Computed values

* MgCdTe2 [Pmn21, no. 31], (1 0 0) surface plane, 11.4 Å thick film: r2SCAN surface energy 0.30 J/m2
* PtNi2 [C2/m, no. 12], (0 1 0) surface plane, 3.7 Å thick film: r2SCAN surface energy 2.30 J/m2
* Ba2HgSb2 [Cmc21, no. 36], (1 0 0) surface plane, 7.3 Å thick film: HSE06 surface energy 0.52 J/m2
* Zr6FeCo5 [Cmmm, no. 65], (0 1 0) surface plane, 20.0 Å thick film: PET-OMat-S (machine-learned potential) surface energy 1.45 J/m2